Simulation summary

| Formula | Space group | Functional | Result |
|---|---|---|---|
| monoclinic CsF4H5I2O6 | P2_1/c, monoclinic | r2SCAN meta-GGA | average volume of cesium atoms by Bader partitioning 35.7 Å3; average volume of hydrogen atoms by Bader partitioning 1.5 Å3; average volume of iodine atoms by Bader partitioning 15.4 Å3; average volume of oxygen atoms by Bader partitioning 17.6 Å3; average volume of fluorine atoms by Bader partitioning 16.7 Å3 |
| trigonal Cl6PuRb | P-31c, trigonal | r2SCAN+U | average volume of rubidium atoms by Bader partitioning 30.9 Å3; average volume of plutonium atoms by Bader partitioning 16.7 Å3; average volume of chlorine atoms by Bader partitioning 35.4 Å3 |
| orthorhombic Ir3NbTi4 | Pmmm, orthorhombic | r2SCAN meta-GGA | average volume of titanium atoms by Bader partitioning 9.5 Å3; average volume of niobium atoms by Bader partitioning 17.9 Å3; average volume of iridium atoms by Bader partitioning 22.0 Å3 |
| Hf4Zr2In3N3 | C2/c | r2SCAN meta-GGA | average volume of hafnium atoms by Bader partitioning 14.8 Å3; average volume of zirconium atoms by Bader partitioning 14.8 Å3; average volume of indium atoms by Bader partitioning 26.2 Å3; average volume of nitrogen atoms by Bader partitioning 12.2 Å3 |
| cubic MnNiRuSi | F-43m, cubic | r2SCAN meta-GGA | average volume of manganese atoms by Bader partitioning 9.6 Å3; average volume of nickel atoms by Bader partitioning 11.5 Å3; average volume of ruthenium atoms by Bader partitioning 16.3 Å3; average volume of silicon atoms by Bader partitioning 11.8 Å3 |
| triclinic C13H19ClGeN2 | P-1, triclinic | r2SCAN+rVV10 | average volume of nitrogen atoms by Bader partitioning 12.3 Å3; average volume of hydrogen atoms by Bader partitioning 6.6 Å3; average volume of germanium atoms by Bader partitioning 22.1 Å3; average volume of carbon atoms by Bader partitioning 9.4 Å3; average volume of chlorine atoms by Bader partitioning 32.8 Å3 |
| tetragonal B4DyNi | I4/mmm, tetragonal | r2SCAN meta-GGA | average volume of dysprosium atoms by Bader partitioning 14.1 Å3; average volume of nickel atoms by Bader partitioning 11.2 Å3; average volume of boron atoms by Bader partitioning 8.6 Å3 |
| rhombohedral P3STh4 | R-3m, rhombohedral | r2SCAN meta-GGA | average volume of thorium atoms by Bader partitioning 22.8 Å3; average volume of phosphorus atoms by Bader partitioning 27.4 Å3; average volume of sulfur atoms by Bader partitioning 25.0 Å3 |
| tetragonal Al2Rh3Ti | P4/mmm, tetragonal | r2SCAN meta-GGA | average volume of titanium atoms by Bader partitioning 8.9 Å3; average volume of rhodium atoms by Bader partitioning 20.9 Å3; average volume of aluminum atoms by Bader partitioning 5.7 Å3 |
| YSc5P6 | C2/m | r2SCAN meta-GGA | average volume of yttrium atoms by Bader partitioning 14.2 Å3; average volume of scandium atoms by Bader partitioning 10.7 Å3; average volume of phosphorus atoms by Bader partitioning 27.7 Å3 |
| ThSe2I2 | P-1 | r2SCAN+rVV10 | average volume of thorium atoms by Bader partitioning 21.8 Å3; average volume of selenium atoms by Bader partitioning 33.7 Å3; average volume of iodine atoms by Bader partitioning 47.3 Å3 |
| tetragonal CrPTa | P4/nmm, tetragonal | r2SCAN meta-GGA | average volume of tantalum atoms by Bader partitioning 14.0 Å3; average volume of chromium atoms by Bader partitioning 9.8 Å3; average volume of phosphorus atoms by Bader partitioning 16.6 Å3 |
| trigonal Al3La9N2 | P-3m1, trigonal | r2SCAN meta-GGA | average volume of lanthanum atoms by Bader partitioning 26.9 Å3; average volume of aluminum atoms by Bader partitioning 40.0 Å3; average volume of nitrogen atoms by Bader partitioning 13.7 Å3 |
| FeTi5(PO4)6 | P1 | r2SCAN+U | average volume of iron atoms by Bader partitioning 9.6 Å3; average volume of titanium atoms by Bader partitioning 8.5 Å3; average volume of phosphorus atoms by Bader partitioning 2.8 Å3; average volume of oxygen atoms by Bader partitioning 15.3 Å3 |
| orthorhombic B4CrGd | Pbam, orthorhombic | r2SCAN meta-GGA | average volume of gadolinium atoms by Bader partitioning 14.2 Å3; average volume of chromium atoms by Bader partitioning 9.5 Å3; average volume of boron atoms by Bader partitioning 9.1 Å3 |
| V5Mo4Cr | P4/mmm | r2SCAN meta-GGA | average volume of vanadium atoms by Bader partitioning 10.9 Å3; average volume of molybdenum atoms by Bader partitioning 17.8 Å3; average volume of chromium atoms by Bader partitioning 14.3 Å3 |